DFT results

We ran DFT (r2SCAN) on the point defect Ce_Al in ordered Sc0.125Al0.875N (space group Cm, #8) (an ordered alloy, on the 2a site with 4 N neighbours at a mean 1.91 Å) and found that its Q_Bader(Ce), q = +1 is 2.03 e, its Q_Bader(Ce), q = 0 is 1.78 e and its Q_Bader(Ce), q = -1 is 1.46 e.

We ran DFT (r2SCAN) on the point defect Ce_Al in YAG (Y3Al5O12) (on the 16a site with 6 O neighbours at a mean 1.92 Å) and found that its Q_Bader(Ce), q = +1 is 2.37 e and its Q_Bader(Ce), q = 0 is 2.08 e.

When the point defect Ce_Y in yttrium aluminum nitride YAl3N4 (space group Cm, #8) (an ordered alloy) is calculated with DFT (r2SCAN), the Q_Bader(Ce), q = +1 is 1.98 e and the Q_Bader(Ce), q = 0 is 1.75 e.

We ran r²SCAN+rVV10 on Ce on Ge's site in α-GeSe and found that its Q_Bader(Ce), q = +1 is 1.75 e.